{"compound": "Mn2Fe2Ni", "space_group": "I4mm", "system": "+0.5% uniaxial strain along [001]", "method": "PBEsol+DMFT", "largest lasting moment of a d shell in the paramagnet [μB]": 3.591, "largest instantaneous moment of a d shell [μB]": 3.734}
{"compound": "NbSO", "space_group": "Pm, #6", "method": "PBEsol+DMFT", "largest lasting moment of a d shell in the paramagnet [μB]": 0.121, "largest instantaneous moment of a d shell [μB]": 1.592, "mass enhancement of the quasiparticles": 1.107}